DFT results

We ran HSE06 hybrid DFT on the Ti_Ga–H_i pair in beta-Ga2O3 [C2/m, #12] (charge +1, spin 1/2, on the Ga site with 6 O at a mean 2.00 Å, about C1 symmetry, nucleus: Ga with 4 O at 1.83 to 1.86 Å, 3.33 Å from the atom with the most spin) (remark: rough, as it's sensitive to the k-mesh; the isotropic part lacks core polarization) and found that its principal ⁶⁹Ga hyperfine value (smallest in size) is 38.0 MHz, its principal ⁶⁹Ga hyperfine value (middle in size) is 38.4 MHz and its principal ⁶⁹Ga hyperfine value (largest in size) is 42.7 MHz.